First-principles data

compound, space group, case, theory, remark, result
the reaction BO* → B* + O* on W(110), -, -, harmonic transition-state theory on r²SCAN+rVV10//rev-vdW-DF2, the same calculation in rev-vdW-DF2 missed its lab check on barriers, base-10 logarithm of the forward reaction rate constant in s⁻¹ at 200 °C 2.3; base-10 logarithm of the forward reaction rate constant in s⁻¹ at 300 °C 4.1; base-10 logarithm of the forward reaction rate constant in s⁻¹ at 400 °C 5.4; log10 of the reverse reaction rate per site in s⁻¹ at unit coverages and 300 °C -0.8
ZnCl2 on Cu(111), -, -, RPBE//rev-vdW-DF2, "the same calculation in rev-vdW-DF2 missed its lab check; some starts fell apart, so it may be short-lived", "E_ad (negative = bound) -0.25 eV; energy of formation from Zn(s), HCl(g) and H2(g) -1.31 eV"
bare Mo(110), -, "reaction MoCp2H2 → C10H11Mo* + H* (by C-H scission; MoCp2H2 = bis(cyclopentadienyl)dihydridomolybdenum) at a full inhibitor layer of (dimethylamino)trimethylsilane (bound by SiMe3(NMe2) → SiC5H14N* + ½ H2; 2.0 per nm²), 1.54 nm² cell, gas at 10 Pa", transition-state theory on r²SCAN+rVV10, "not checked against measurements; from a constrained structure, not a true saddle; the inhibitors move aside, over an unknown barrier; the top may be a constrained point on the way into the layer; with estimated vibrations", "base-10 logarithm of the per-site net rate in s⁻¹ at 150 °C, assuming no competing reactions -1.4; base-10 logarithm of the per-site net rate in s⁻¹ at 250 °C, assuming no competing reactions -1.4; base-10 logarithm of the per-site net rate in s⁻¹ at 350 °C, assuming no competing reactions -1.3"
dissociation step *CH2C(O)CHC(C)O → *CH2C(O)CHCO + *C on the (10-11) facet of Ru, -, -, optB88-vdW//rev-vdW-DF2, not checked against measurements, "energy change of the surface reaction, each species adsorbed on its own -0.86 eV"
Al(100) + 0.8 Cl/nm² (adsorbed on the bare surface), -, 1.27 nm^2 surface supercell, r²SCAN+rVV10, -, "average Bader charge on added Cl atoms coordinated to 2 Al -0.92 e; d_Cl-Al (avg.), added Cl bound to 2 Al 2.383 Å"
gas-phase dissociation SnMe(NH2)⁻ → Sn(NH2) + CH3⁻, -, -, ωB97M-V//ωB97X-D3(BJ), not checked against measurements, dissociation energy at 0 K 2.74 eV
regular O atom (as a self-trapping site) near the interface of amorphous HfO2 on amorphous In3GaZn2O8, -, "within a-HfO2, 6.2 Å beyond interface 2, first shell of 2 Hf", HISS, one site in one model; a metastable level in HSE06; the same calculation in HSE06 missed its lab check, thermodynamic transition level ε(+2/+1) relative to the valence band maximum of amorphous In3GaZn2O8 1.79 eV; thermodynamic transition level ε(+1/0) relative to the valence band maximum of amorphous In3GaZn2O8 1.19 eV
a-In-Zn-O (cation ratio In:Zn = 1:3), -, O atom (of those within 4 Å) whose 1s level changes most at an O vacancy (charge +2), LAK with a full core hole on r²SCAN geometries, such values missed their lab check; a learned potential made the glass; some sites include a lasting rearrangement of the glass, "average defect-induced shift in the oxygen K-edge absorption onset over the 4 sites with 2 In and 2 Zn bonded neighbours, each referenced to the same atom without the defect -0.20 eV; average defect-induced shift in the oxygen K-edge absorption onset over the 6 sites with 1 In and 3 Zn bonded neighbours, each referenced to the same atom without the defect 0.05 eV; shift of the onset of the O K-edge absorption (relative to the same atom without the defect, mean over the 3 sites where it's bonded to 4 Zn) -0.51 eV; shift in the centre of gravity of the O K-edge absorption with respect to the same atom in the absence of the defect, mean across 16 sites -0.06 eV; O K-edge absorption centroid shift relative to the same atom without the defect, minimum over 16 sites -0.38 eV; highest value over 16 sites of the oxygen K-edge X-ray absorption centroid shift, referenced to the same atom without the defect 0.30 eV"
"InAs:Sc (F-43m, [Sc] = 1.1×10²¹ cm⁻³, 6.25% of the In sublattice)", -, "neutral dopants in a periodic supercell, lattice constants fixed at the undoped r2SCAN+rVV10 values, without SOC", TASK on r²SCAN geometries, not checked against measurements, "rms electron–impurity matrix element times supercell volume at momentum transfer 1.03 Å⁻¹, 1.19 eV from the band edge 95 eV Å³"
gaseous tBu, -, name: tert-butyl radical, ωB97M-V//ωB97X-D3(BJ), the ion is at best metastable, adiabatic electron affinity -0.14 eV
"methylated amorphous SiO2 (a model of SiOCH), with 2.8 Si-CH3 and 1.4 OH per nm²", -, "RuO4 adsorbed on a full inhibitor layer of butylphosphonic acid (bound by BuPO3H2 + OH* → PC4H10O3* + H2O; 0.7 per nm²), 1.45 nm² cell", optB88-vdW//r²SCAN+rVV10, not checked against measurements; one patch of a glass that a learned potential made; the slab may have a lower form, "energy of molecular adsorption, with negative values meaning bound -0.48 eV"
rhombohedral Bi2Te3, R-3m, Cu on Bi's site, r²SCAN+rVV10 with HSE06 band edges + a hydrogenic model with r²SCAN's band mass, "spin-orbit coupling matters here, and is left out; less sure for a partly filled d or f shell; this method missed its lab check", ε(0/-) − E_v 0.00 eV; E_c − ε(0/-) 0.84 eV; ε(-/2-) − E_v 0.00 eV; E_c − ε(-/2-) 0.84 eV